DFT results

Calculations on CaLuPd2 [Fm-3m] with GGA-PBE yield a net magnetization of 0.00 μB/atom. With r²SCAN, we obtain for Ba2MgGe2 [P4/mbm] a net magnetization of 0.08 μB/atom. With r²SCAN, we obtain for Mg3PN [Pnma] a net magnetization of 0.00 μB/atom. With r²SCAN, we obtain for LaAl3C3 [Pm-3n] a net magnetization of 0.00 μB/atom. With r2SCAN+rVV10, we obtain for YCuSe2 [P2/m] a net magnetization of 0.00 μB/atom. Calculations on CuNbTe2 [P63mc] with r2SCAN+rVV10 yield a net magnetization of 0.00 μB/atom. With r²SCAN, we obtain for Th3WN6 [P1] a net magnetization of 0.00 μB/atom. With r2SCAN+rVV10, we obtain for K3WP3 [Pnma] a net magnetization of 0.00 μB/atom.